When an O atom (bonded to 3 In and 1 Ga at 1.87 to 2.33 Å) in amorphous InGaZnO4 (cooled at 270 K/ps) (defect-free, quenched sample 3) is calculated with DFT-r2SCAN (remark: such values missed their lab check; a learned potential made the glass), the C_Q(¹⁷O) is 2.68 MHz and the EFG tensor asymmetry is 0.77.

We ran DFT-r2SCAN on an O atom (bonded to 3 In; to 3 In and 1 Zn without the defect; 2.57 Å from the defect) at an O vacancy (charge +2; the missing O was bonded to 1 In, 1 Ga and 2 Zn; nearest metals Zn at 2.1 Å, In at 2.5 Å, Ga at 2.6 Å, Zn at 2.7 Å and Zn at 3.5 Å) in amorphous indium gallium zinc oxide with an atomic ratio of In:Ga:Zn = 4:2:3 (remark: such values missed their lab check; a learned potential made the glass; includes a lasting rearrangement of the glass) and found that its C_Q(¹⁷O) is 4.62 MHz and its EFG tensor asymmetry is 0.46.

We ran DFT-r2SCAN on an O atom (bonded to 2 In and 1 Zn at 1.94 to 2.13 Å) in amorphous In-Ga-Zn oxide (In:Ga:Zn = 2:1:3) (defect-free, quenched sample 1) (remark: such values missed their lab check; a learned potential made the glass) and found that its C_Q(¹⁷O) is 4.67 MHz and its EFG tensor asymmetry is 0.58.

We ran HSE06 on r2SCAN geometries on an O atom (bonded to 1 In, 1 Ga and 1 Zn; 2.99 Å from the defect) at interstitial H (charge +1; as a hydroxyl; nearest metals Zn at 2.5 Å, Zn at 2.6 Å, Zn at 2.6 Å, Zn at 2.9 Å and Zn at 3.0 Å) in amorphous indium gallium zinc oxide with an atomic ratio of In:Ga:Zn = 1:1:2 (remark: such values missed their lab check; a learned potential made the glass; includes a lasting rearrangement of the glass) and found that its C_Q(¹⁷O) is 5.45 MHz.

We ran HSE06 on r2SCAN geometries on an O atom (bonded to 1 In and 2 Ga; to 1 In and 3 Ga without the defect; 3.60 Å from the defect) at interstitial H (charge +1; as a hydroxyl; nearest metals Zn at 2.4 Å, Ga at 2.4 Å, In at 2.7 Å, Zn at 3.1 Å and In at 3.1 Å) in amorphous indium gallium zinc oxide with an atomic ratio of In:Ga:Zn = 1:3:2 (remark: such values missed their lab check; a learned potential made the glass) and found that its C_Q(¹⁷O) is 4.38 MHz.

We ran HSE06 on r2SCAN geometries on an O atom (bonded to 1 In and 3 Zn; 2.27 Å from the defect) at interstitial H (charge -1; as a hydroxyl; nearest metals Zn at 2.4 Å, Zn at 2.5 Å, In at 2.5 Å, Zn at 2.5 Å and In at 2.9 Å) in amorphous indium gallium zinc oxide with an atomic ratio of In:Ga:Zn = 5:1:6 (remark: such values missed their lab check; a learned potential made the glass; metals trap two of the electrons, and in HSE06 such forms are almost never as stable as charge +1; includes a lasting rearrangement of the glass) and found that its C_Q(¹⁷O) is -1.82 MHz.

We ran HSE06 on r2SCAN geometries on an O atom (bonded to 2 Ga and 1 Zn at 1.85 to 1.91 Å) in amorphous Ga-Zn oxide (Ga:Zn = 5:1) (defect-free, quenched sample 2) (remark: such values missed their lab check; a learned potential made the glass) and found that its C_Q(¹⁷O) is 5.72 MHz.

When an O atom (bonded to 1 In and 3 Zn; 2.77 Å from the defect) at an O vacancy holding one H (charge +1; as H on metal; the missing O was bonded to 1 Ga and 3 Zn; nearest metals Ga at 1.7 Å, Zn at 1.9 Å, Zn at 2.5 Å, Zn at 2.6 Å and Zn at 3.2 Å) in amorphous In-Ga-Zn oxide (In:Ga:Zn = 1:1:4) is calculated with HSE06 on r2SCAN geometries (remark: such values missed their lab check; a learned potential made the glass; includes a lasting rearrangement of the glass), the C_Q(¹⁷O) is -2.77 MHz.

We ran DFT-r2SCAN on an O atom (bonded to 1 Ga and 3 Zn; 2.89 Å from the defect) at an O vacancy (charge 0; the missing O was bonded to 2 Ga and 1 Zn; nearest metals Ga at 1.5 Å, Ga at 1.6 Å, Zn at 2.0 Å, Zn at 2.7 Å and Zn at 3.6 Å) in a-GaZnO (Ga:Zn = 1:2) (remark: such values missed their lab check; a learned potential made the glass) and found that its C_Q(¹⁷O) is 1.87 MHz and its EFG tensor asymmetry is 0.67.

We ran r2SCAN with semicore states on an O atom (bonded to 1 In, 1 Ga and 1 Zn at 1.85 to 2.15 Å) in amorphous indium gallium zinc oxide with an atomic ratio of In:Ga:Zn = 4:1:1 (quenched, defect-free, sample ID 2) (remark: such values missed their lab check; a learned potential made the glass) and found that its C_Q(¹⁷O) is 4.69 MHz.

When an O atom (bonded to 2 In, 1 Ga and 1 Zn at 1.87 to 2.37 Å) in amorphous indium gallium zinc oxide with an atomic ratio of In:Ga:Zn = 3:1:1 (quenched, defect-free, sample ID 3) is calculated with r2SCAN with semicore states (remark: such values missed their lab check; a learned potential made the glass), the C_Q(¹⁷O) is 3.93 MHz.

We ran DFT-r2SCAN on an O atom (bonded to 2 Ga and 1 Zn; 2.95 Å from the defect) at an O vacancy holding one H (charge +1; as H on metal; the missing O was bonded to 1 In, 1 Ga and 1 Zn; nearest metals Ga at 2.0 Å, Zn at 2.3 Å, In at 2.7 Å, Zn at 3.3 Å and Zn at 3.5 Å) in amorphous indium gallium zinc oxide with an atomic ratio of In:Ga:Zn = 1:3:6 (remark: such values missed their lab check; a learned potential made the glass; includes a lasting rearrangement of the glass) and found that its C_Q(¹⁷O) is 5.14 MHz and its EFG tensor asymmetry is 0.47.